Simulation summary

- Ba3In2O6 (Pmc21, #26): HSE06 theoretical minimum vertical gap between the valence and conduction bands 3.20 eV
- PaMoO5 (C2/c, #15): HSE06 theoretical minimum vertical gap between the valence and conduction bands 1.32 eV
- Cr5O12 (Pbcn, #60): r2SCAN+U theoretical minimum vertical gap between the valence and conduction bands 1.89 eV
- SrIn2As2 (P63/mmc, #194): HSE06 theoretical minimum vertical gap between the valence and conduction bands 0.26 eV
- BaInBi (P3m1, #156): r2SCANh theoretical minimum vertical gap between the valence and conduction bands 0.87 eV, D_calc 6.73 g/cm^3, energy above the convex hull of competing phases 54 meV atom⁻¹
- Ga2TeSe2 (Cc, #9): HSE06 theoretical minimum vertical gap between the valence and conduction bands 1.15 eV, theoretical band gap including spin-orbit coupling 1.09 eV
- AuSc3O6 (P-1, #2): HSE06 theoretical minimum vertical gap between the valence and conduction bands 3.71 eV, theoretical band gap including spin-orbit coupling 3.61 eV, D_calc 6.22 g/cm^3, energy above the convex hull of competing phases 39 meV atom⁻¹
- BiAlSe3 (P21/c): HSE06+D3 theoretical minimum vertical gap between the valence and conduction bands 2.14 eV, theoretical band gap including spin-orbit coupling 1.47 eV, D_calc 6.01 g/cm^3, energy above the convex hull of competing phases 74 meV atom⁻¹
- Ba3(PO4)2 (R-3m, #166): HSE06 theoretical minimum vertical gap between the valence and conduction bands 7.03 eV
- BaCoSiO4 (P63, #173): HSEsol theoretical minimum vertical gap between the valence and conduction bands 4.27 eV, D_calc 4.71 g/cm^3, energy above the convex hull of competing phases 15 meV atom⁻¹
- Cu2BeGeS4 (I-42m, #121): HSE06 theoretical minimum vertical gap between the valence and conduction bands 1.65 eV, theoretical band gap including spin-orbit coupling 1.54 eV
- Ca2Cl3F (Ibam): HSE06 theoretical minimum vertical gap between the valence and conduction bands 6.23 eV